Calculated properties

1. LaSbSe4 (P21/m): r2SCAN+D4 net spin moment 0.00 Bohr magnetons per atom